First-principles data

Within WC, Mn2As [P4/nmm] is found to have a D(E) averaged from about 0.2 eV below to about 0.2 eV above E$_{F}$ of 1.005 states/eV per atom, a spin polarization near the Fermi level of -29.85 % and a largest atomic spin magnetic moment of 3.455 μ_B. As measured, it has an ordered moment of 3.7 μB (Cu2Sb (C38) type, for Mn, 298 K, A site, neutron diffraction).
Cu$_{3}$Ga$_{2}$ [C2/m, #12] was studied in PET-OMAD-S (machine-learned potential), where its lowest optical phonon frequency at Γ (imaginary shown as negative) equals 110.3 cm⁻¹.